Within r2SCAN, Ru₂GeSb [#26] is found to have an unscreened intraband plasma energy of 2.31 eV, a lowest of the three principal unscreened plasma energies of 1.42 eV, a lowest bulk plasmon energy of 20.02 eV, an interband transition threshold of 0.37 eV, a solar absorptance α_s (opaque) of 53 % and a daylight transmittance of a 10 nm film of 22 %.

NaCuZr₂F₁₁ [#2] was studied in r2SCAN, where its calculated energy gap equals 1.57 eV.

Within r2SCAN, Ca2In5Bi [Pbam] is found to have a resistivity–mean free path product along the worst axis of 15.8 ×10⁻¹⁶ Ω m².

CaMn₄P₁₂ [#204] was studied in r2SCAN, where its η_Q(P) equals 0.70.